orthorhombic ZnPdAgMg [Pmmm] | PET-OMat-S (machine-learned potential) | Hill-averaged shear modulus GH: 29.61 GPa | Hill-averaged Young's modulus: 80.26 GPa | ν_VRH: 0.355 | vL (polycrystal): 4.105 km s⁻¹ | vt (polycrystal): 1.945 km s⁻¹ | θD from the mean sound velocity: 257.9 K